First-principles data

Formula & Case & Method & Remark & Initial-state O 1s binding-energy shift (relative to its element's mean in the defect-free film) [eV] & Initial-state O 1s binding-energy shift (relative to the same atom without the defect) [eV] \\
\hline
a-InGaZnO4 (low density, 5.53 g/cc) & O atom (bonded to 1 In and 2 Ga; 3.01 Å from the defect) at an O vacancy (charge +2; the missing O was bonded to 1 In, 1 Ga and 1 Zn; nearest metals Ga at 2.0 Å, Zn at 2.1 Å, In at 2.3 Å, Ga at 2.6 Å and Ga at 3.3 Å) & DFT-r2SCAN & not checked against measurements; a learned potential made the glass; includes a lasting rearrangement of the glass; without the cell's charged background, about 0.2 eV higher per unit of positive charge; with the core hole its sign may differ & 1.04 & 0.18 \\
amorphous oxide with a metal composition of In:Ga:Zn = 1:3:2 & O atom (bonded to 1 In, 1 Ga and 1 Zn; 3.38 Å from the defect) at an O vacancy (charge +2; the missing O was bonded to 2 In, 1 Ga and 1 Zn; nearest metals Ga at 2.1 Å, In at 2.3 Å, Zn at 2.5 Å, In at 2.7 Å and Ga at 3.6 Å) & DFT-r2SCAN & not checked against measurements; a learned potential made the glass; includes a lasting rearrangement of the glass; without the cell's charged background, about 0.2 eV higher per unit of positive charge; with the core hole its sign may differ & -0.37 & -0.21 \\
amorphous In-Ga oxide (In:Ga = 3:1) & O atom (of a hydroxyl; neighbours In at 2.14 Å (which has 6 O), In at 2.31 Å (6 O); H at 0.968 Å; 0.97 Å from the defect) at interstitial H (charge -1; as a hydroxyl; nearest metals In at 2.6 Å, Ga at 2.8 Å, Ga at 2.8 Å, In at 2.9 Å and Ga at 3.0 Å) & DFT-r2SCAN & not checked against measurements; a learned potential made the glass; it may ionize in a larger cell; metals trap two of the electrons, and in HSE06 such forms are almost never as stable as charge +1; without the cell's charged background, about 0.2 eV higher per unit of positive charge; with the core hole its sign may differ & 0.57 & 0.17 \\
amorphous In-Zn mixed oxide with a molar In-to-Zn ratio of 5:1 & O atom (bonded to 3 In; 3.20 Å from the defect) at an O vacancy (charge 0; the missing O was bonded to 4 In; nearest metals In at 2.1 Å, In at 2.2 Å, In at 2.6 Å, In at 2.7 Å and Zn at 3.3 Å) & DFT-r2SCAN & not checked against measurements; a learned potential made the glass; the structure isn't a minimum in HSE06; with the core hole its sign may differ & 0.31 & 0.14 \\
amorphous oxide with a metal composition of In:Ga:Zn = 2:1:2 & O atom (bonded to 3 In and 1 Zn; 2.65 Å from the defect) at an O vacancy holding two H (charge +2; as one H on metal and a hydroxyl; the missing O was bonded to 3 In and 1 Ga; nearest metals Ga at 1.8 Å, In at 2.3 Å, In at 2.5 Å, In at 2.5 Å and Ga at 3.6 Å) & DFT-r2SCAN & not checked against measurements; a learned potential made the glass; without the cell's charged background, about 0.2 eV higher per unit of positive charge; with the core hole its sign may differ & 0.99 & 0.49 \\
amorphous oxide with a metal composition of In:Ga:Zn = 1:2:1 & O atom (bonded to 1 In and 2 Ga; 3.41 Å from the defect) at an O vacancy holding one H (charge -1; as H on metal; the missing O was bonded to 1 In, 2 Ga and 1 Zn; nearest metals Zn at 1.8 Å, In at 2.2 Å, Ga at 2.4 Å, Ga at 3.1 Å and Zn at 3.4 Å) & DFT-r2SCAN & not checked against measurements; a learned potential made the glass; it may ionize in a larger cell; metals trap two of the electrons, and in HSE06 such forms are almost never as stable as charge +1; without the cell's charged background, about 0.2 eV higher per unit of positive charge; with the core hole its sign may differ & 0.21 & -0.12 \\
amorphous oxide with a metal composition of In:Ga:Zn = 2:1:1 & O atom (bonded to 3 In and 1 Ga; 3.77 Å from the defect) at interstitial H (charge +1; as a hydroxyl; nearest metals Ga at 2.5 Å, In at 2.6 Å, In at 2.6 Å, Zn at 2.8 Å and In at 2.9 Å) & DFT-r2SCAN & not checked against measurements; a learned potential made the glass; without the cell's charged background, about 0.2 eV higher per unit of positive charge; with the core hole its sign may differ & -0.02 & -0.07 \\